DFT results

Within HSE06 + spin-orbit coupling, silicon/Si0.6875Ge0.1875Sn0.125 on Si0.25Ge0.75(001) is found to have a conduction band lineup (Si0.6875Ge0.1875Sn0.125 measured from Si) of 0.435 eV, a valence band lineup (Si measured from Si0.6875Ge0.1875Sn0.125) of -0.248 eV, a theoretical bandgap of Si of 0.627 eV and a theoretical bandgap of Si0.6875Ge0.1875Sn0.125 of 0.815 eV.
Within HSE06 + spin-orbit coupling, Zn0.1875Cd0.8125Se/Hg0.1875Cd0.5Mg0.3125Se on Zn0.125Cd0.875Se(001) is found to have a conduction band lineup (Hg0.1875Cd0.5Mg0.3125Se measured from Zn0.1875Cd0.8125Se) of 0.0158 eV, a valence band lineup (Zn0.1875Cd0.8125Se measured from Hg0.1875Cd0.5Mg0.3125Se) of 0.0993 eV, a theoretical bandgap of Zn0.1875Cd0.8125Se of 1.48 eV and a theoretical bandgap of Hg0.1875Cd0.5Mg0.3125Se of 1.59 eV.
Within HSE06 + spin-orbit coupling, HgCdSe (50% Hg)/cadmium selenide on GaSb(001) is found to have a conduction band lineup (CdSe measured from Hg0.5Cd0.5Se) of 0.584 eV, a valence band lineup (Hg0.5Cd0.5Se measured from CdSe) of 0.293 eV, a theoretical bandgap of Hg0.5Cd0.5Se of 0.511 eV and a theoretical bandgap of CdSe of 1.39 eV.
Within HSE06 + spin-orbit coupling, AlN/Al0.625Ga0.375N on AlN(0001) is found to have a conduction band lineup (Al0.625Ga0.375N measured from AlN) of -0.644 eV, a theoretical bandgap of AlN of 5.64 eV and a theoretical bandgap of Al0.625Ga0.375N of 4.69 eV.
In0.125Al0.875P0.25Sb0.75/GaAs0.3125P0.1875Sb0.5 on InP(001) was studied in HSE06 + spin-orbit coupling, where its conduction band lineup (GaAs0.3125P0.1875Sb0.5 measured from In0.125Al0.875P0.25Sb0.75) equals -0.235 eV, its valence band lineup (In0.125Al0.875P0.25Sb0.75 measured from GaAs0.3125P0.1875Sb0.5) equals -0.0943 eV, its theoretical bandgap of In0.125Al0.875P0.25Sb0.75 equals 1.20 eV and its theoretical bandgap of GaAs0.3125P0.1875Sb0.5 equals 0.866 eV.
In0.75Ga0.25As/In0.25Ga0.75As on InP(001) was studied in HSE06 + spin-orbit coupling, where its conduction band lineup (In0.25Ga0.75As measured from In0.75Ga0.25As) equals 0.182 eV, its valence band lineup (In0.75Ga0.25As measured from In0.25Ga0.75As) equals -0.0220 eV, its theoretical bandgap of In0.75Ga0.25As equals 0.448 eV and its theoretical bandgap of In0.25Ga0.75As equals 0.609 eV.
GaAs/Al0.625Ga0.375As0.5P0.5 on GaAs(001) was studied in HSE06 + spin-orbit coupling, where its conduction band lineup (Al0.625Ga0.375As0.5P0.5 measured from GaAs) equals 0.0607 eV, its valence band lineup (GaAs measured from Al0.625Ga0.375As0.5P0.5) equals 0.522 eV, its theoretical bandgap of GaAs equals 1.30 eV and its theoretical bandgap of Al0.625Ga0.375As0.5P0.5 equals 1.89 eV.
Within a dielectric-dependent hybrid + spin-orbit coupling, potassium niobate/La0.5Y0.5ScO3 on KTaO3(001) (remark: this method failed a lab check: barrier for electrons) is found to have a conduction band lineup (La0.5Y0.5ScO3 measured from KNbO3) of 3.23 eV.
Within HSE06 + spin-orbit coupling, germanium/SiGe (40.625% Ge) on Si0.15625Ge0.84375(110) is found to have a conduction band lineup (Si0.59375Ge0.40625 measured from Ge) of -0.190 eV, a valence band lineup (Ge measured from Si0.59375Ge0.40625) of 0.435 eV, a theoretical bandgap of Ge of 0.672 eV and a theoretical bandgap of Si0.59375Ge0.40625 of 0.916 eV.
In0.5625Ga0.4375As/In0.75Al0.125Ga0.125As on InP(001) was studied in HSE06 + spin-orbit coupling, where its conduction band lineup (In0.75Al0.125Ga0.125As measured from In0.5625Ga0.4375As) equals 0.0268 eV, its valence band lineup (In0.5625Ga0.4375As measured from In0.75Al0.125Ga0.125As) equals 0.0165 eV, its theoretical bandgap of In0.5625Ga0.4375As equals 0.601 eV and its theoretical bandgap of In0.75Al0.125Ga0.125As equals 0.644 eV.
In0.0625Al0.6875Ga0.25Sb/InAsP (31.25% P) on GaSb(110) was studied in HSE06 + spin-orbit coupling, where its conduction band lineup (InAs0.6875P0.3125 measured from In0.0625Al0.6875Ga0.25Sb) equals -1.31 eV, its valence band lineup (In0.0625Al0.6875Ga0.25Sb measured from InAs0.6875P0.3125) equals 0.467 eV, its theoretical bandgap of In0.0625Al0.6875Ga0.25Sb equals 1.26 eV and its theoretical bandgap of InAs0.6875P0.3125 equals 0.421 eV.
Within a dielectric-dependent hybrid + spin-orbit coupling, barium zirconate/BiYO3 on LaInO3(001) (remark: this method failed a lab check: barrier for electrons) is found to have a conduction band lineup (BiYO3 measured from BaZrO3) of -0.267 eV.
ZnCdSe (18.75% Zn)/CdMgSe (68.75% Cd) on Zn0.125Cd0.875Se(001) was studied in HSE06 + spin-orbit coupling, where its conduction band lineup (Cd0.6875Mg0.3125Se measured from Zn0.1875Cd0.8125Se) equals 0.271 eV, its valence band lineup (Zn0.1875Cd0.8125Se measured from Cd0.6875Mg0.3125Se) equals 0.207 eV, its theoretical bandgap of Zn0.1875Cd0.8125Se equals 1.48 eV and its theoretical bandgap of Cd0.6875Mg0.3125Se equals 1.96 eV.
Within a dielectric-dependent hybrid + spin-orbit coupling, β-Ga2O3/β-Al0.75In0.25GaO3 on β-Al0.75In0.5Ga0.75O3(−201) is found to have a conduction band lineup (β-Al0.75In0.25GaO3 measured from β-Ga2O3) of 0.548 eV, a theoretical bandgap of β-Ga2O3 of 4.78 eV and a theoretical bandgap of β-Al0.75In0.25GaO3 of 5.30 eV.
ZnCdSe (43.75% Zn)/Zn0.4375Cd0.3125Mg0.25Se0.625Te0.375 on InP(001) was studied in HSE06 + spin-orbit coupling, where its conduction band lineup (Zn0.4375Cd0.3125Mg0.25Se0.625Te0.375 measured from Zn0.4375Cd0.5625Se) equals 0.498 eV, its valence band lineup (Zn0.4375Cd0.5625Se measured from Zn0.4375Cd0.3125Mg0.25Se0.625Te0.375) equals -0.375 eV, its theoretical bandgap of Zn0.4375Cd0.5625Se equals 1.68 eV and its theoretical bandgap of Zn0.4375Cd0.3125Mg0.25Se0.625Te0.375 equals 1.81 eV.
AlGaAs (62.5% Al)/GaAs0.625P0.0625Sb0.3125 on AlAs(001) was studied in HSE06 + spin-orbit coupling, where its conduction band lineup (GaAs0.625P0.0625Sb0.3125 measured from Al0.625Ga0.375As) equals -0.198 eV, its valence band lineup (Al0.625Ga0.375As measured from GaAs0.625P0.0625Sb0.3125) equals -0.773 eV, its theoretical bandgap of Al0.625Ga0.375As equals 1.96 eV and its theoretical bandgap of GaAs0.625P0.0625Sb0.3125 equals 0.990 eV.
InAsP (62.5% P)/HgCdSe (18.75% Hg) on GaSb(110) was studied in HSE06 + spin-orbit coupling (remark: this method failed a lab check: barrier for electrons), where its conduction band lineup (Hg0.1875Cd0.8125Se measured from InAs0.375P0.625) equals 0.0180 eV.
β-AlGaO3/β-Al0.5In0.25Ga1.25O3 on β-Ga2O3(001) was studied in a dielectric-dependent hybrid + spin-orbit coupling, where its conduction band lineup (β-Al0.5In0.25Ga1.25O3 measured from β-AlGaO3) equals -0.720 eV, its theoretical bandgap of β-AlGaO3 equals 6.04 eV and its theoretical bandgap of β-Al0.5In0.25Ga1.25O3 equals 5.16 eV.
Hg0.5Mg0.5Te/CdTe on CdS0.1875Te0.8125(001) was studied in HSE06 + spin-orbit coupling, where its conduction band lineup (CdTe measured from Hg0.5Mg0.5Te) equals 0.157 eV, its valence band lineup (Hg0.5Mg0.5Te measured from CdTe) equals -0.0857 eV, its theoretical bandgap of Hg0.5Mg0.5Te equals 1.18 eV and its theoretical bandgap of CdTe equals 1.25 eV.
Within HSE06 + spin-orbit coupling, GaAs/In0.375Ga0.625As on GaAs(001) is found to have a conduction band lineup (In0.375Ga0.625As measured from GaAs) of -0.329 eV, a valence band lineup (GaAs measured from In0.375Ga0.625As) of -0.152 eV, a theoretical bandgap of GaAs of 1.30 eV and a theoretical bandgap of In0.375Ga0.625As of 0.823 eV.
InAlAs (6.25% In)/Al0.1875Ga0.8125As0.6875P0.3125 on GaAs(001) was studied in HSE06 + spin-orbit coupling, where its conduction band lineup (Al0.1875Ga0.8125As0.6875P0.3125 measured from In0.0625Al0.9375As) equals 0.162 eV, its valence band lineup (In0.0625Al0.9375As measured from Al0.1875Ga0.8125As0.6875P0.3125) equals -0.309 eV, its theoretical bandgap of In0.0625Al0.9375As equals 1.92 eV and its theoretical bandgap of Al0.1875Ga0.8125As0.6875P0.3125 equals 1.78 eV.
Within a dielectric-dependent hybrid + spin-orbit coupling, β-In0.25Ga1.75O3/β-Al0.5In0.25Ga1.25O3 on β-Al0.25In0.25Ga1.5O3(−201) is found to have a conduction band lineup (β-Al0.5In0.25Ga1.25O3 measured from β-In0.25Ga1.75O3) of 0.317 eV, a theoretical bandgap of β-In0.25Ga1.75O3 of 4.80 eV and a theoretical bandgap of β-Al0.5In0.25Ga1.25O3 of 5.07 eV.
β-Ga2O3/β-(Al0.625Ga0.375)2O3 on β-Ga2O3(010) was studied in a dielectric-dependent hybrid + spin-orbit coupling, where its conduction band lineup (β-(Al0.625Ga0.375)2O3 measured from β-Ga2O3) equals 1.27 eV, its theoretical bandgap of β-Ga2O3 equals 5.04 eV and its theoretical bandgap of β-(Al0.625Ga0.375)2O3 equals 6.37 eV.
Within HSE06 + spin-orbit coupling, gallium antimonide/In0.5625Al0.0625Ga0.375As on In0.5625Al0.0625Ga0.375As(001) is found to have a conduction band lineup (In0.5625Al0.0625Ga0.375As measured from GaSb) of -0.834 eV, a valence band lineup (GaSb measured from In0.5625Al0.0625Ga0.375As) of 0.867 eV, a theoretical bandgap of GaSb of 0.653 eV and a theoretical bandgap of In0.5625Al0.0625Ga0.375As of 0.686 eV.
Within HSE06 + spin-orbit coupling, SiSn (12.5% Sn)/SiGe (87.5% Ge) on Ge(001) is found to have a conduction band lineup (Si0.125Ge0.875 measured from Si0.875Sn0.125) of 0.502 eV, a valence band lineup (Si0.875Sn0.125 measured from Si0.125Ge0.875) of -0.324 eV and a theoretical bandgap of Si0.125Ge0.875 of 0.811 eV.
Within HSE06 + spin-orbit coupling, AlGaSb (12.5% Al)/indium arsenide on AlAs0.125Sb0.875(001) is found to have a conduction band lineup (InAs measured from Al0.125Ga0.875Sb) of -0.977 eV, a valence band lineup (Al0.125Ga0.875Sb measured from InAs) of 0.530 eV, a theoretical bandgap of Al0.125Ga0.875Sb of 0.721 eV and a theoretical bandgap of InAs of 0.274 eV.
β-In0.5Ga1.5O3/β-Al0.25In0.5Ga1.25O3 on β-In0.5Ga1.5O3(−201) was studied in a dielectric-dependent hybrid + spin-orbit coupling, where its conduction band lineup (β-Al0.25In0.5Ga1.25O3 measured from β-In0.5Ga1.5O3) equals 0.143 eV, its theoretical bandgap of β-In0.5Ga1.5O3 equals 4.42 eV and its theoretical bandgap of β-Al0.25In0.5Ga1.25O3 equals 4.51 eV.
gallium antimonide/Hg0.4375Cd0.5625S0.6875Te0.3125 on InAs(110) was studied in HSE06 + spin-orbit coupling (remark: this method failed a lab check: barrier for electrons), where its conduction band lineup (Hg0.4375Cd0.5625S0.6875Te0.3125 measured from GaSb) equals -0.890 eV.
Within HSE06 + spin-orbit coupling, AlAsP (12.5% P)/GaAsP (31.25% P) on GaAs(110) is found to have a conduction band lineup (GaAs0.6875P0.3125 measured from AlAs0.875P0.125) of 0.0456 eV, a valence band lineup (AlAs0.875P0.125 measured from GaAs0.6875P0.3125) of -0.528 eV, a theoretical bandgap of AlAs0.875P0.125 of 1.99 eV and a theoretical bandgap of GaAs0.6875P0.3125 of 1.50 eV.
GaAsSb (6.25% Sb)/In0.25Ga0.75As0.9375Sb0.0625 on GaAs(001) was studied in HSE06 + spin-orbit coupling, where its conduction band lineup (In0.25Ga0.75As0.9375Sb0.0625 measured from GaAs0.9375Sb0.0625) equals -0.191 eV, its valence band lineup (GaAs0.9375Sb0.0625 measured from In0.25Ga0.75As0.9375Sb0.0625) equals -0.103 eV, its theoretical bandgap of GaAs0.9375Sb0.0625 equals 1.13 eV and its theoretical bandgap of In0.25Ga0.75As0.9375Sb0.0625 equals 0.839 eV.
magnesium sulfide/MgS0.75Se0.0625Te0.1875 on Zn0.9375Cd0.0625Se(001) was studied in HSE06 + spin-orbit coupling, where its conduction band lineup (MgS0.75Se0.0625Te0.1875 measured from MgS) equals -0.0444 eV, its valence band lineup (MgS measured from MgS0.75Se0.0625Te0.1875) equals -1.22 eV, its theoretical bandgap of MgS equals 4.50 eV and its theoretical bandgap of MgS0.75Se0.0625Te0.1875 equals 3.24 eV.
lead zirconate/lead hafnate on Ca0.5Pb0.5HfO3(001) was studied in a dielectric-dependent hybrid + spin-orbit coupling (remark: this method failed a lab check: barrier for electrons), where its conduction band lineup (PbHfO3 measured from PbZrO3) equals 0.0660 eV.